DFT results

## orthorhombic Cs2CdTe2 (Ibam)
r2SCAN+rVV10 results
V/N: 44.9 Å^3/atom